First-principles data

## fluorinated monoclinic HfO₂(-111) at a coverage of 18.3 F nm⁻², recoil ejection of O from the surface, T = 0 K, cell area A = 1.31 nm², E_recoil = 18.95 eV, outward and ⊥ surface, O bound to 4 substrate Hf atoms, height −2.94 Å relative to the topmost atom, single trajectory
r2SCAN molecular dynamics results
height of the O atom above its initial position at 3.61 fs: 0.54 Å
height of the O atom above its initial position at 7.53 fs: 1.07 Å
height of the O atom above its initial position at 11.42 fs: 1.51 Å
height of the O atom above its initial position at 17.45 fs: 2.02 Å
height of the O atom above its initial position at 24.92 fs: 2.50 Å
height of the O atom above its initial position at 35.44 fs: 3.02 Å

## initially clean Al(111) with 10.9 O atoms added per nm², recoil ejection of O from the surface, T = 0 K, cell area A = 0.83 nm², E_recoil = 10.81 eV, outward and ⊥ surface, O bound to 3 substrate Al atoms, height −0.02 Å relative to the topmost atom, single trajectory
r2SCAN molecular dynamics results
height of the O atom above its initial position at 57.97 fs: 3.54 Å
height of the O atom above its initial position at 73.2 fs: 4.06 Å

## initially bare Ru(10-10), then modified (added O: 8.7 per nm²), recoil ejection of O from the surface, kick along the outward normal to the O atom, which has 3 O-Ru bonds to the surface and is outermost, 0.92 nm² cell at 0 K, one trajectory after a recoil of 6.022 eV
r2SCAN molecular dynamics results
height of the O atom above its initial position at 6.59 fs: 0.53 Å
height of the O atom above its initial position at 14.89 fs: 1.06 Å
height of the O atom above its initial position at 25.74 fs: 1.56 Å
height of the O atom above its initial position at 39.44 fs: 2.02 Å
height of the O atom above its initial position at 61.82 fs: 2.56 Å